o-HfO2 (Pca21, No. 29), Al–vacancy complex (Al(Hf)–V(O)), charge 0, spin 1/2, on the O site with 4 Hf at a mean 2.18 Å, about C1 symmetry, nucleus: O with 4 Hf at 2.12 to 2.32 Å, 4.12 Å from the atom with the most spin; r2SCAN on HSE06 geometries (remark: the electron may be partly the host's own; in a test radical the isotropic part was over 25% off the all-electron value); isotropic part of the ¹⁷O hyperfine tensor: -10.9 MHz; anisotropic ¹⁷O hyperfine coupling constant b (A∥ = a + 2b): -3.38 MHz